DFT results

| formula | space group | case | method | remark | result |
|---|---|---|---|---|---|
| short-circuited TaN(111)/Al0.75Sc0.25N(0001)/TaN(111) capacitor with a wurtzite film and N-terminated electrodes | - | 8 cation planes thick, ordered alloy with zigzag chains of the rarer cation, rock-salt TaN strained to fit the film, abrupt single-domain model | PBEsol on r2SCAN+rVV10 geometries | not checked against measurements; an electrode reconstructed | out-of-plane electric field in the film (negative when opposite to the polarization) 2.2 MV/cm |
| monoclinic HfO2, space group P21/c, doped with aluminum (12.5% of cation sites) and containing 3.12% compensating oxygen vacancies | - | clamped to the polar phase's (001) plane at +2% biaxial strain, in its own lowest orientation, one quasi-random Hf28Al4O62 cell | r2SCAN+rVV10 | - | volume per cation site 33.86 Å3; mean of the two in-plane normal stresses (positive in tension) 1.7 GPa |
| F on O's site in a stack of amorphous HfO2 between TiN(001) electrodes with 5.2 more O per nm² | - | 1.9 Å from the electrode's outer plane at interface 1, at a site bonded to 1 Hf + 1 Ti, 8.6×10¹³ per cm² | LAK | one site in one model; not checked against measurements | formation energy with the electron reservoir at the electrode Fermi level and F2 and O2 molecules as the atomic reservoirs -1.02 eV |
| Mo atom occupying an Ta site in amorphous Ta50N32O18 | - | mean over sites | RPBE on r2SCAN geometries | not checked against measurements; a learned potential made the glass; some hops differ from the host atom's; sites were chosen for an easy hop of the host's atom | energy gained on bringing a Ta vacancy from far away to a neighbouring site -0.34 eV |
| O2* on Si-terminated Mo5Si3(110) | - | - | rev-vdW-DF2 | this method missed its lab check; some starts fell apart, so it may be short-lived | adsorbate binding energy (negative = attractive) -2.79 eV; energy of formation from H2O(g) and H2(g) 2.06 eV |
| the aqueous cleavage of the Si-O bond of SiH2(SiH3)-OH (a cluster model of silicon) by H3PO4 | - | 3 further explicit waters, etchant at 1 mol/L, associative path | ωB97M-V/C-PCM//B3LYP-D4 | this method missed its lab check | free energy of activation ΔG_act (25 °C, max. rise from reactants or any prior minimum) 53.4 kJ/mol; log10(k_Eyring/s⁻¹) per bond at 25 °C with 1 mol/L etchant 3.4 |
| a-HfO2/a-InGaZnO4 stack | - | Hf atom (bonded to 4 O at 1.95 to 2.01 Å and 1 F at 2.30 Å; bonded to the added F; 1.4 Å into the amorphous HfO2 from the interface) at an O vacancy with added F (charge +1; 0.8 Å into the amorphous InGaZnO4 from the interface) in a stack | r2SCAN ΔSCF on HSE06 geometries | atoms' shifts narrowly missed their lab check; one small model of the interface; includes a wider rearrangement of the stack; atoms move off their sites; the frozen core made Hf's shifts 21% too large in test molecules | Hf 4f binding energy shift with respect to the same atom without the defect 0.33 eV |
| WC | P-6m2 | free-standing 1.77 nm thick (10-10) film, 14 atomic layers, unlike faces with the top one C-terminated | RPBE on rescaled r2SCAN geometries | not checked against measurements | E − E_bulk per atom at 0 K 0.256 eV atom⁻¹; excess energy per unit nominal surface area at 0 K 3.42 J/m2 |
| indium monophosphide | - | indium-site antimony, charge +1, 1 unpaired electron, no free-carrier scattering, 1e20 defects/cm³ | PBEsol (partly with r2SCAN force constants) + T-matrix and Boltzmann transport | the same calculation in r2SCAN missed its lab check on dopants that give free carriers; leaves out scattering by the defect's spin or reorientation; from a small supercell, whose images affect the defect strongly | mean rate of pure mass-difference scattering of phonons by defects at 0.5 THz 0.00023 ns⁻¹; mean rate of pure mass-difference scattering of phonons by defects at 1 THz 0.0059 ns⁻¹; mean rate of pure mass-difference scattering of phonons by defects at 1.5 THz 0.098 ns⁻¹; mean rate of pure mass-difference scattering of phonons by defects at 2 THz 0.43 ns⁻¹; mean rate of pure mass-difference scattering of phonons by defects at 3 THz 0.046 ns⁻¹ |
| the reaction Co(cyclo[CCHCHCHCH])* → Co* + cyclo[CCHCHCHCH]* on Co/Si-terminated CoSi(100) precovered with 15.4 Si per nm² | - | 1.17 nm² cell | harmonic transition-state theory on optB88-vdW//rev-vdW-DF2 | the same calculation in rev-vdW-DF2 missed its lab check on clean surfaces' barriers; the surface itself rearranges; the barrier may be too high, as the path starts above the reactants' lowest state; the saddle has no imaginary mode on a rigid slab | log10 of the forward rate coefficient in s⁻¹ at 200 °C -6.7; log10 of the forward rate coefficient in s⁻¹ at 300 °C -3.3; log10 of the forward rate coefficient in s⁻¹ at 400 °C -0.9 |
| α-quartz silicon(IV) oxide | P3_221, #154 | platinum interstitial, charge -1, spin 1/2, about C1 symmetry, nucleus: Si with 4 O at 1.66 to 1.86 Å and 1 Pt at 2.20 Å, 2.2 Å from the atom with the most spin | DFT-HSE06 | this charge is never the stable one; the isotropic part lacks core polarization | weakest principal silicon-29 hyperfine coupling -85.2 MHz; intermediate-magnitude principal value of the ²⁹Si hyperfine tensor -86.9 MHz; ²⁹Si HF tensor principal value Aii (largest in magnitude) -105 MHz |
| 3C-SiC | F-43m | Cd on Si's site | DFT-HSE06 | - | transition level ε(0/+) measured from the VBM 0.59 eV; transition level ε(0/+) measured down from the CBM 1.63 eV; transition level ε(-/0) measured from the VBM 1.02 eV; transition level ε(-/0) measured down from the CBM 1.21 eV; transition level ε(2-/-) measured from the VBM 1.48 eV; transition level ε(2-/-) measured down from the CBM 0.75 eV |
| Sb in place of one Nb atom 1.2 Å below the Si-terminated NbSi2(10-12) surface | - | Sb relaxes off the site | r2SCAN+rVV10 on rescaled rev-vdW-DF2 geometries | the same calculation in rev-vdW-DF2 missed its lab check on pure metals | reaction energy of Sb-for-Nb substitution by SbH3 gas, with 3/2 H2(g) and solid Nb as by-products 0.73 eV |
| C at the asymmetric 35.4° grain boundary (1 -4 1)/(-11 -4 5) (Σ27) in fcc Cu | - | lowest arrangement found, 4.92 solute atoms per nm² | RPBE | not checked against measurements; a lower structure may exist | per-solute average segregation energy vs. the ground-state site in bulk Cu, negative if bound -1.09 eV |
| Si-doped polar orthorhombic ZrO2 (Pca2₁) with Si on 6.25% of cation sites | - | (111) film at 0% biaxial strain, one quasi-random Zr30Si2O64 cell | r2SCAN+rVV10 | not checked against measurements | one third of the trace of the static dielectric tensor at fixed strain 26.6; ε⊥ (static, normal to the film plane, fixed strain) 27.0; ε∞ (mean) 4.92; static dielectric constant for E ∥ a (long axis), clamped cell 19.6; static dielectric constant along b at fixed strain 28.9; polar-axis (c) static dielectric constant, strain-clamped 31.3 |
| wurtzite AlN containing 16.7 at.% scandium relative to total cations | - | (0001) film at -2% biaxial strain, one quasi-random Al40Sc8N48 cell | DFT-r2SCAN | not checked against measurements | static dielectric constant in the c-plane, strain-clamped 8.41; ε∥(0) for E ∥ c at fixed strain 10.21 |